Computed values

According to r²SCAN0, chalcopyrite copper aluminum diselenide(110) (8.0 Å film) has an ionization energy of 6.70 eV.
According to PBE, monoclinic Al1 Ga1 In1 P3(010) (space group Cm, No. 8) (8.0 Å film) has an ionization energy of 5.47 eV.
At the PBEsol level, a two-dimensional crystal of CdCl2-type manganese(II) chloride (3 layers) (remark: not the ground state) shows an ionization energy of 6.23 eV.
According to SCAN, the (11-20) surface of Cd5STe4 (space group R3m) (9.2 Å film) has an ionization energy of 5.65 eV.
According to PBE0@PBE, tetragonal Bi1 Nb1 O8 Si2(100) (space group I4̄m2, No. 119) (10.3 Å film) has an ionization energy of 7.80 eV.
At the r²SCAN+rVV10 level, corundum-type indium oxide(0001) (space group R3̄c, No. 167) (9.8 Å film) shows an ionization energy of 6.57 eV. Measurements on In2O3 (Ia-3) find an ionisation energy of 8.15 eV.
At the PBEsol level, antifluorite lithium telluride(111) (3.7 Å film) shows an ionization energy of 4.75 eV.
According to PBE+D3, monoclinic Ba1 S1 Se1(010) (space group Cc, No. 9) (4.9 Å film) has an ionization energy of 5.26 eV.
According to HSE06, orthorhombic Ge2 N2 O1(010) (space group Cmc2₁, No. 36) (8.8 Å film) has an ionization energy of 7.43 eV.
At the PBE level, orthorhombic Al1 Ga2 P3(100) (space group Cmc2₁, No. 36) (5.8 Å film) shows an ionization energy of 5.69 eV.
At the PBEsol level, CuPt-ordered InAlP₂(112̄0) (space group R3m, No. 160) (8.0 Å film) shows an ionization energy of 5.55 eV.
At the PBEsol level, the (11-20) surface of CuPt-ordered InGaAs2 (space group R3m) (8.4 Å film) shows an ionization energy of 4.98 eV.
According to PBEsol, 4H-zinc selenide(101̄0) (space group P6₃mc, No. 186) (6.9 Å film) has an ionization energy of 5.62 eV. In experiments on ZnSe (F-43m), the ionisation energy is 6.82 eV (vacuum-cleaved surface).
At the LDA level, α-cristobalite silica(001) (8.8 Å film) shows an ionization energy of 8.34 eV. Experiment gives SiO2 (amorphous) an ionisation energy of 9.4 eV.
At the PBE level, the (11-20) surface of Ga2Al2N3P (space group P3m1) (6.6 Å film) shows an ionization energy of 5.04 eV.
According to PBE, rhombohedral Al1 As1 Ga1 Sb1(112̄0) (space group R3m, No. 160) (8.5 Å film) has an ionization energy of 4.90 eV.
According to PBE, the (010) facet of orthorhombic titanium orthosilicate (TiSiO₄) (space group Cmmm, No. 65) (9.5 Å film) has an ionization energy of 7.36 eV.
According to optB88-vdW, the (11-20) surface of MgZnPI (space group P3m1) (4.3 Å film) has an ionization energy of 5.59 eV.
At the PBE+D3 level, the (001) facet of periclase (magnesium oxide) (8.4 Å film) shows an ionization energy of 5.10 eV. As measured, MgO (Fm-3m) has an ionisation energy of 6.7 eV (MIES).
According to PBEsol, a sheet of WS2 has an ionization energy of 5.80 eV.
At the PBE0@PBE level, zinc-blende cadmium sulfide(110) (space group F4̄3m, No. 216) (12.5 Å film) shows an ionization energy of 7.02 eV. In experiments on CdS (phase not stated), the ionisation energy is 6.7 eV (single crystal, (110) face, 1x1 surface).
According to PBEsol, trigonal Al1 Ga1 N2(112̄0) (space group P3m1, No. 156) (4.7 Å film) has an ionization energy of 5.52 eV.
According to PBE+D3, a two-dimensional crystal of monoclinic Bi1 Sb3 Se3 Te3 (space group Cm, No. 8) (2 layers) (remark: doubtful) has an ionization energy of 5.53 eV.
At the r2SCAN level, the (110) facet of tetragonal lithium gallate (LiGaO₂) (space group P4/mmm, No. 123) (8.5 Å film) shows an ionization energy of 6.02 eV.
According to LDA, trigonal Al1 As3 Ga1 In1(112̄0) (space group P3m1, No. 156) (4.1 Å film) has an ionization energy of 5.44 eV.
According to r2SCAN, trigonal Al2 Si2 Sr1(112̄0) (space group P3̄m1, No. 164) (6.3 Å film) has an ionization energy of 3.82 eV.
According to PBE, wurtzite gallium arsenide(101̄0) (space group P6₃mc, No. 186) (6.9 Å film) has an ionization energy of 4.91 eV. Measurements on GaAs (F-43m) find an ionisation energy of 5.5 eV (photoemission threshold).
At the HSE06 level, the (010) facet of monoclinic yttrium scandate (YScO₃) (space group P2₁/m, No. 11) (3.7 Å film) shows an ionization energy of 6.19 eV.
According to LDA, the (100) surface of BiYO2Te (space group I4mm) (7.8 Å film) has an ionization energy of 4.15 eV.
At the PBEsol level, ilmenite lithium niobate(0001) (14.2 Å film) shows an ionization energy of 6.74 eV.
At the HSE06 level, zinc-blende cadmium oxide(110) (3.6 Å film) shows an ionization energy of 6.55 eV.
At the PW91 level, β-silicon nitride(0001) (7.3 Å film) shows an ionization energy of 5.83 eV.